DFT results

compound, symmetry, theory, remark, mixing energy relative to TlInSe2 and TlAlSe2 in the I4/mcm structure [meV atom⁻¹]
Tl2AlInSe4, I-42m, r2SCAN meta-GGA, doubtful: the cell and its end members may not have kept one structure, 2.974